r2SCAN meta-GGA gives SrAu4Sn6 in I-42m a quadrupole coupling size (Au) of 118 MHz and a highest NQR line (Au) of 59.3 MHz.